Simulation summary

Q: What does RPBE + defect scattering theory give for Ru on Ti's site in Al3Ti (space group I4/mmm) (D022 structure) (remark: not checked against measurements)?
A: The direction-averaged residual resistivity per atomic percent in the dilute limit is 33.7 μΩ cm per at.%.